DFT results

compound; symmetry; method; remark; maximum zone-center phonon frequency (no LO-TO splitting) [cm⁻¹]
Ag₅(HF₂)₂F₈; C2/m; r2SCAN meta-GGA; without LO-TO splitting; 1750
Mg₂(CH₂O₂N)(BO₃); Ama2; r2SCAN+rVV10; without LO-TO splitting; 3677
Mg2V3S5; C2/m; r2SCAN meta-GGA; without LO-TO splitting; 360